## Mg3TaN3 (space group Cmcm)
PBEsol results
minimum optical phonon frequency ω_min at the Γ point (imaginary modes negative): 17.66 cm-1

## ordered Hg0.25Zn0.75Se (space group P-43m)
HSE06 results
minimum optical phonon frequency ω_min at the Γ point (imaginary modes negative): 41.79 cm-1